DFT results

Within transition-state theory on r2SCAN+rVV10 (no better than guessing on published processes), the initial uptake of tricarbonyl(trimethylenemethane)ruthenium with no inhibitor on TiN(111), with a full layer of F in the places of the next N versus amorphous SiO2 with 4.1 OH per nm² (precursor supplied at 10 Pa) (remark: this method missed its lab check on sticking probabilities; first steps on ideal surfaces, not a film's selectivity; one patch of a glass that a learned potential made; the limits are for a further step that takes 1 s or no time; the reference surface relaxed to a lower form; the slab has a lower form; this approach missed its lab check on selectivity; uptake on F-covered TiN may be too high) is found to have a lower limit of log10 of the uptake rate on F-covered TiN over that on SiO2 (250 °C) of -10.8, a lower limit of log10 of the uptake rate on F-covered TiN over that on SiO2 (350 °C) of -8.6, a upper limit of log10 of the uptake rate on F-covered TiN over that on SiO2 (250 °C) of -9.3 and a upper limit of log10 of the uptake rate on F-covered TiN over that on SiO2 (350 °C) of -5.3.